Simulation summary

1. BaCu2O14Si4Sr3 [Cm, No. 8]: r2SCAN meta-GGA B_0 95 GPa
2. Cd4LaMg2Y [P4/mmm, No. 123]: HSE06 hybrid DFT B_0 53 GPa